Calculations on a film of trigonal AlPO₄(0001) on α-AlAsO₄(0001) with r2SCAN+rVV10 with HSE06 band edges yield a valence offset (film less substrate) of 0.413 eV and a conduction offset (film less substrate) of 2.02 eV.